formula; symmetry; system; theory; remark; result
gas-phase reaction GaMe2(NHiPr) → GaMe2(NH2) + propene; -; -; ωB97M-V//PBE0-D3(BJ); not checked against measurements; "reaction enthalpy at 298 K 65.0 kJ/mol; Gibbs energy of reaction at 298 K and 1 bar 11 kJ/mol; Gibbs energy of reaction at 500 K and 1 bar -27 kJ/mol; Gibbs energy of reaction at 700 K and 1 bar -66 kJ/mol"
non-crystalline Al2O3 with 7.2 surface OH groups per square nanometer; -; "reaction Ru(tmm)(CO)3 → Ru(tmm)(CO)2* + CO (Ru(tmm)(CO)3 = tricarbonyl(trimethylenemethane)ruthenium) at a full inhibitor layer of butylphosphonic acid (bound by BuPO3H2 + OH* → PC4H10O3* + H2O; 5.4 per nm²), less one molecule per cell,, 1.11 nm² supercell, gas pressure 10 Pa"; transition-state theory on HSE06-D3(BJ)//r²SCAN+rVV10; "not checked against measurements; a structure isn't fully relaxed; from a constrained structure, not a true saddle; one patch of a glass that a learned potential made; other bonds change too; the reference layer relaxed to a lower form; the slab has a lower form; with estimated vibrations"; log10 of the rate constant of the reaction from the adsorbed state in s⁻¹ (250 °C) -49.4
cristobalite-like GeSe2; I-42d; Zr on Ge's site; r²SCAN+rVV10; -; "Bader charge of the Zr atom (defect charge 0) 1.95 e; Bader charge of the Zr atom (defect charge -2) 1.95 e"
non-crystalline SiO2 with 4.1 surface OH groups per square nanometer; -; "reaction [C7H17NO2Si]H* + MoO2Cl2 → [C7H17NO2Si]MoO2Cl* + HCl at a full inhibitor layer of (3-aminopropyl)triethoxysilane (bound by APTES + H* → SiC7H18NO2* + C2H6O; 1.4 per nm²), 1.45 nm² supercell, gas pressure 10 Pa"; transition-state theory on HSE06-D3(BJ)//r²SCAN+rVV10; "not checked against measurements; one patch of a glass that a learned potential made; the slab has a lower form; with estimated vibrations"; log10 of the rate constant of the reaction from the adsorbed state in s⁻¹ (400 °C) 4.6
MgCl2(10-14); -; reaction Mg* + 2 Cl* + pyridine(g) → Mg vacancy + MgCl2(py)(g) (py = pyridine) at a top Mg atom (originally bonded to 5 Cl), 1.56 nm² cell; r²SCAN+rVV10; not checked against measurements; overall reaction energy per atom removed 1.85 eV
NiSi; Pnma, No. 62; vacancy-mediated migration of magnesium, Si sublattice, paired with V_Si, lattice parameters b < a < c; optB86b-vdW on r²SCAN geometries; "the same calculation in r2SCAN missed its lab check; an upper bound"; activation energy of diffusion at a fixed vacancy concentration 1.44 eV
InGaZnO4; P2/m, No. 10; gallium self-interstitial, Ga and Zn ordered in rows, charge +2, spin 1/2, about Cs symmetry, nucleus: O with 2 Ga at 1.93 to 2.03 Å and 2 In at 2.27 Å, 3.07 Å from the atom with the most spin; DD-PBE0 on HSE06 geometries; this charge is never the stable one; "isotropic ¹⁷O hyperfine coupling a -81.8 MHz; axial ¹⁷O hyperfine coupling b (A∥ = a + 2b) -10.6 MHz; quadrupole coupling eQVzz/h of ¹⁷O -1.94 MHz; net spin on the atom (in its Voronoi cell) 0.073 electrons"
β-Si3N4; -; complex formed by antisite silicon on the nitrogen sublattice and oxygen at an interstitial site, charge 0, spin 1/2, on the N site with 3 Si at a mean 1.74 Å, about C1 symmetry, nucleus: O with 2 Si at 1.63 to 1.65 Å, part of the defect, 2.8 Å from the atom with the most spin; PBEsol on HSE06 geometries; this charge is never the stable one; "isotropic ¹⁷O hyperfine coupling a -17.1 MHz; axial ¹⁷O hyperfine coupling b (A∥ = a + 2b) -6.51 MHz; quadrupole coupling eQVzz/h of ¹⁷O -5.09 MHz; net spin on the atom (in its Voronoi cell) 0.046 electrons"
cubic In2O3; -; iridium replacing indium, Wyckoff 8a site, 6-fold coordinated by O, mean neighbour distance 2.18 Å; HSE06 hybrid DFT; -; "distance from the Ir atom to its nearest neighbour, O (charge 0) 2.08 Å; displacement of the Ir atom from the lattice site (charge 0) 0.00 Å"
surface reaction SiI2OCH(CH3)2(ad) → CH3CH(CH3)O(ad) + SiI2(ad) on Si-terminated TiSi2(021) (C49 phase, axis order a < c < b); -; -; harmonic transition-state theory on optB88-vdW//rev-vdW-DF2; the same calculation in rev-vdW-DF2 missed its lab check on barriers; "log10 of the forward rate constant in s⁻¹ (200 °C) 8.5; log10 of the forward rate constant in s⁻¹ (300 °C) 9.2; log10 of the forward rate constant in s⁻¹ (400 °C) 9.7"
Mo; Im-3m; kink in the step along [1-11] on the (110) surface, unreconstructed, from the vicinal (17 14 -5) and (15 10 -3) surfaces with kinks 11.7 and 9.9 Å apart and terraces 9.1 and 8.7 Å wide, mean of its two sorts of kink; r²SCAN+rVV10 on rescaled PBEsol geometries; this method missed its lab check; "kink formation energy 326 meV; mean distance between thermal kinks (estimated at 25 °C for independent kinks) 43000 nm; mean distance between thermal kinks (estimated at 200 °C for independent kinks) 400 nm; mean distance between thermal kinks (estimated at 400 °C for independent kinks) 37 nm"
non-crystalline TiO2 with 4.1 surface OH groups per square nanometer; -; "reaction Hacac → acac* + H* (by O-H scission; Hacac = acetylacetone (enol)), 1.46 nm² supercell, gas pressure 10 Pa"; transition-state theory on HSE06-D3(BJ)//r²SCAN+rVV10; "r2SCAN+rVV10 missed its lab check on sticking probabilities; no saddle was found; one patch of a glass that a learned potential made; the product can fall back, so it assumes a further step that takes 1 s"; "log10 of the net rate per site in s⁻¹, ignoring competing reactions (150 °C) -0.5; log10 of the net rate per site in s⁻¹, ignoring competing reactions (250 °C) -3.2; log10 of the net rate per site in s⁻¹, ignoring competing reactions (350 °C) -5.0; log10 of the net rate per site in s⁻¹, ignoring competing reactions (450 °C) -6.3"
gas-phase reaction Al(C2H5)2(CH3) → AlH(C2H5)(CH3) + C2H4; -; -; ωB97M-V//PBE0-D3(BJ) in PySCF; this method missed its lab check; reaction enthalpy at 298 K 121.1 kJ/mol
cyclo[CH(SiCl2)CHCHCHCH] adsorbed on Sc/Si-terminated ScSi(010) (axes c < a < b); -; -; r²SCAN+rVV10//rev-vdW-DF2; "the same calculation in rev-vdW-DF2 missed its lab check; the program warned about an electronic state"; formation energy (against HCl(g), SiH4(g), CH4(g) and H2(g)) 2.46 eV
bare CoSi2(111), ending in a Si-Co-Si trilayer; -; "O atom (bonded to C; O-C 1.14 Å) of intact adsorbed CoCp(CO)2, coverage 0.91 per nm²"; r²SCAN on r²SCAN+rVV10 geometries; partly dissociated, with a bond stretched by over 18%; "Bader charge of O (ground state) -1.15 e; Bader charge of O (with the core hole, counting its charge) -0.73 e; adsorbate's gain of Bader electrons with the core hole (which overstates the charge transfer) 0.80"
Si (Fd-3m) with Te on 1.85% of the Si sites (9.2×10²⁰ cm⁻³); -; periodic array of neutral dopants, at the undoped r2SCAN lattice, no spin-orbit coupling; LAK on r²SCAN geometries; "not checked against measurements; the mass is rough, as the band is strongly mixed"; band velocity relative to the undoped band's (corrected for the array's band folding, at the Fermi surface) 0.87
reaction CNH2* → CNH* + H* on β-Mo2N(001); -; -; non-spin-polarized r²SCAN+rVV10//rev-vdW-DF2 in VASP; "the same calculation in rev-vdW-DF2 missed its lab check; these minima needn't be the lowest"; "forward barrier from the local minimum just before the transition state 1.358 eV; reverse barrier from the local minimum just after the transition state 1.162 eV"
bare Ru(0001); -; "reaction Ru(EtCp)2 → C14H17Ru* + H* (by C-H scission; Ru(EtCp)2 = bis(ethylcyclopentadienyl)ruthenium) at a full inhibitor layer of aniline (bound by aniline → C6H6N* + ½ H2; 1.9 per nm²), 1.57 nm² cell, gas at 10 Pa"; transition-state theory on rev-vdW-DF2//r²SCAN+rVV10; "not checked against measurements; with estimated vibrations"; "log10 of the rate constant of the reaction from the adsorbed state in s⁻¹ (250 °C) 12.4; log10 of the reverse rate constant in s⁻¹ (250 °C) 6.5; log10 of the reaction probability per collision (250 °C) 0.0"
gas-phase dissociative ionization e⁻ + GaBr3(thf) → GaBr2(thf) + Br⁺ + 2 e⁻; -; thf: tetrahydrofuran; B2GP-PLYP-D3(BJ)//ωB97X-D3(BJ); not checked against measurements; thermochemical threshold energy at 0 K 15.55 eV
H interstitial in amorphous In-Sn-O (In:Sn = 9:1); -; 153-atom supercell, sample 5; HSE06 hybrid DFT; "a learned potential made the glass; not checked against measurements; the RPA puts such levels lower in energy"; "transition level below conduction band (+1/-1, between each charge's most stable site, counting only the hydride at -1) -1.54 eV; transition level below conduction band (+1/-1, between each charge's most stable site) -1.23 eV"
gas-phase dissociation InMeF2 → InF2 + CH3; -; -; r²SCAN-D4//ωB97X-D3(BJ); not checked against measurements; bond dissociation energy at 0 K 2.44 eV
H-terminated Si(100)-(2×1), one H per surface dimer atom; -; tetrakis(dimethylamido)molybdenum adsorbed, 1.18 nm² periodic slab model; transition-state theory on optB88-vdW//r²SCAN+rVV10; "not checked against measurements; an electron probably moves on adsorption"; "Arrhenius activation energy of molecular desorption (250 °C) 0.81 eV; log10 of the rate constant of molecular desorption in s⁻¹ (150 °C) 8.6; log10 of the rate constant of molecular desorption in s⁻¹ (250 °C) 10.5; log10 of the rate constant of molecular desorption in s⁻¹ (350 °C) 11.7; log10 of the rate constant of molecular desorption in s⁻¹ (450 °C) 12.6"
elementary step CCCCC* → CCCC* + C* on CoSi(100) with mixed Co/Si termination; -; -; rev-vdW-DF2; "the saddle has no imaginary mode on a rigid slab; the barrier may be too low, as DFT didn't follow the whole path"; "C-C distance in the transition state (breaking bond) 2.45 Å; net Bader charge on the adsorbate in the transition state -4.07 e; zero-point correction to the forward barrier -0.06 eV"
a-GaZnO (Ga:Zn = 5:1); -; "O atom (bonded to 3 Ga; 2.81 Å from the defect) at interstitial H (charge -1; as H on metal; nearest metals Ga at 1.6 Å, Ga at 2.1 Å, Ga at 3.0 Å, Ga at 3.1 Å and Zn at 3.3 Å)"; LAK on r²SCAN geometries; "such values missed their lab check; a learned potential made the glass; usually not the lowest form at this charge; includes a lasting rearrangement of the glass"; quadrupole coupling C_Q of ¹⁷O 4.88 MHz